Calculated properties

Within r2SCAN, migration of N along a Σ3 [1-10](111) symmetric tilt grain boundary in fcc-Cu (remark: this method missed its lab check) is found to have an energy change on segregation from the lowest-energy site in bulk Cu (negative if energetically favourable) of -0.09 eV.